Compound & Space group & Functional & Result \\
\hline
rhombohedral SrBiO$_3$ & R3, no. 146 & r²SCAN & electron mass in the lightest direction 3.47 mₑ; electron mass in the heaviest direction 3.82 mₑ; electrons' distance to the next band at their edge 2.04 eV; electrons' least distance to the next band, among the states near their edge 1.70 eV; distance from the electrons' edge to the other spin's 0.00 eV; hole mass in the lightest direction 11.02 mₑ \\
tetragonal KCaBi & P4/nmm, no. 129 & a calculation of effective masses (r2SCAN on HSE06's structure, without spin-orbit coupling) & electron mass in the lightest direction 0.18 mₑ; electron mass in the heaviest direction 0.28 mₑ; density-of-states mass of the electrons 0.20 mₑ; electrons' distance to the next band at their edge 1.15 eV; electrons' least distance to the next band, among the states near their edge 1.06 eV; distance from the electrons' edge to the other spin's 0.00 eV \\
anti-K2NiF4-type Ca$_4$Bi$_2$O & - & a calculation of effective masses (r2SCAN on HSE06's structure, without spin-orbit coupling) & electron mass in the lightest direction 0.20 mₑ; electron mass in the heaviest direction 1.09 mₑ; density-of-states mass of the electrons 0.33 mₑ; electrons' distance to the next band at their edge 0.38 eV; electrons' least distance to the next band, among the states near their edge 0.35 eV; distance from the electrons' edge to the other spin's 0.00 eV \\
tetragonal Cd$_5$Te$_4$Se & I$\bar{4}$, no. 82 & r2SCAN+rVV10 & electron mass in the lightest direction 0.10 mₑ; electron mass in the heaviest direction 0.10 mₑ; electrons' distance to the next band at their edge 3.11 eV; electrons' least distance to the next band, among the states near their edge 2.91 eV; distance from the electrons' edge to the other spin's 0.00 eV; hole mass in the lightest direction 0.63 mₑ \\
chalcopyrite silver thiogallate & I$\bar{4}$2d, no. 122 & r²SCAN & electron mass in the lightest direction 0.18 mₑ; electron mass in the heaviest direction 0.20 mₑ; electrons' distance to the next band at their edge 1.56 eV; electrons' least distance to the next band, among the states near their edge 1.50 eV; distance from the electrons' edge to the other spin's 0.00 eV; hole mass in the lightest direction 0.71 mₑ \\
pyrochlore yttrium hafnate & - & r²SCAN & electron mass in the lightest direction 0.72 mₑ; electron mass in the heaviest direction 0.72 mₑ; electrons' distance to the next band at their edge 1.75 eV; electrons' least distance to the next band, among the states near their edge 1.59 eV; distance from the electrons' edge to the other spin's 0.00 eV; hole mass in the lightest direction 1.38 mₑ \\
monoclinic CdSbSe$_2$Cl & C2/m, no. 12 & r2SCAN+rVV10 & electron mass in the lightest direction 0.15 mₑ; electron mass in the heaviest direction 0.96 mₑ; electrons' distance to the next band at their edge 0.98 eV; electrons' least distance to the next band, among the states near their edge 0.57 eV; distance from the electrons' edge to the other spin's 0.00 eV; hole mass in the lightest direction 0.52 mₑ \\
Rb2AgNbSe4 & Fddd & r²SCAN & electron mass in the lightest direction 2.01 mₑ; electron mass in the heaviest direction 7.35 mₑ; electrons' distance to the next band at their edge 0.07 eV; electrons' least distance to the next band, among the states near their edge 0.00 eV; distance from the electrons' edge to the other spin's 0.00 eV; hole mass in the lightest direction 0.80 mₑ \\
Zr3GeO8 & I-42m & r²SCAN & electron mass in the lightest direction 1.17 mₑ; electron mass in the heaviest direction 3.78 mₑ; electrons' distance to the next band at their edge 0.15 eV; electrons' least distance to the next band, among the states near their edge 0.00 eV; distance from the electrons' edge to the other spin's 0.00 eV; hole mass in the lightest direction 2.40 mₑ \\
Ag2HgGeSeS3 & Cm & r²SCAN & electron mass in the lightest direction 0.10 mₑ; electron mass in the heaviest direction 0.14 mₑ; electrons' distance to the next band at their edge 2.42 eV; electrons' least distance to the next band, among the states near their edge 2.32 eV; distance from the electrons' edge to the other spin's 0.00 eV; hole mass in the lightest direction 0.46 mₑ \\
rhombohedral CaPb$_3$Te$_4$ & R$\bar{3}$m, no. 166 & r2SCAN+rVV10 & electron mass in the lightest direction 0.20 mₑ; electron mass in the heaviest direction 1.07 mₑ; electrons' distance to the next band at their edge 0.39 eV; electrons' least distance to the next band, among the states near their edge 0.32 eV; distance from the electrons' edge to the other spin's 0.00 eV; hole mass in the lightest direction 0.15 mₑ \\
rhombohedral NaInSe$_2$ & R$\bar{3}$m, no. 166 & r2SCAN+rVV10 & electron mass in the lightest direction 0.32 mₑ; electron mass in the heaviest direction 0.50 mₑ; electrons' distance to the next band at their edge 2.76 eV; electrons' least distance to the next band, among the states near their edge 2.68 eV; distance from the electrons' edge to the other spin's 0.00 eV; hole mass in the lightest direction 0.52 mₑ \\